Calculated properties

## a-InGaZnO4, O atom (bonded to 2 Ga and 1 Zn at 1.84 to 1.95 Å), defect-free, quenched sample 1
r2SCAN with semicore states results
remark: such values missed their lab check; a learned potential made the glass
quadrupole coupling C_Q of ¹⁷O: 5.13 MHz

## quartz (silica) in P3221, tin-vacancy pair (Sn(Si)–V(O)), net spin 0 μB at charge +2 and 1 μB at charge +1
r2SCAN results
remark: it has rearranged away from the named sites; one charge is never the lowest (negative U); an unsure charge correction; this method missed its lab check
transition level above valence band (+2/+1): 1.13 eV
transition level below conduction band (+2/+1): 5.47 eV

## unsupported 8-cation-layer HfO2 (-101) slab cleaved from the monoclinic P21/c phase, with 1 × (3 O replaced by 2 N) on each face per 35 Å² cell
one-shot HSE06 on r2SCAN+rVV10 orbitals and geometries results
remark: not checked against measurements; the k-mesh can miss a band edge
ionisation energy (mean of both faces): 7.06 eV
electron affinity (mean of both faces): 1.81 eV
computed band gap (counting any surface states): 5.25 eV